{"formula": "tetragonal ZrZnGe2", "sg": "P4/nmm", "xc": "SevenNet-l3i5 (machine-learned potential)", "remark": "without LO-TO splitting", "top optical phonon [cm-1]": 231}
{"formula": "tetragonal HfTiMoPd", "sg": "P4mm", "xc": "PET-OMat-S (machine-learned potential)", "remark": "without LO-TO splitting", "top optical phonon [cm-1]": 262}